DFT results

Q: What does r2SCAN+rVV10 give for Pnma ZrPtGe(001) on Pmn21 Ag3AsS4(010)?
A: The minimum interfacial distance is 2.48 angstrom and the interface dipole potential is -0.513 eV.

Task: estimate the r2SCAN+rVV10 result for monoclinic ZrO2.
Answer: r2SCAN+rVV10 work of adhesion W_ad with Al(111) 0.97 J/m², r2SCAN+rVV10 interfacial energy with Al(111) 1.50 J/m² and r2SCAN+rVV10 wetting ratio with Al(111) 0.442